Simulation summary

clean m-HfO2(-111), reaction SiH3(NiPr2) → SiH3* + NiPr2* (dissociative adsorption), cell area 1.31 nm²; r2SCAN+rVV10 (remark: charges from the smooth valence density); q_Bader of the atoms that came from the gas, at the transition state 0.17 e; Σq_Bader over the gas-derived atoms, products adsorbed 0.21 e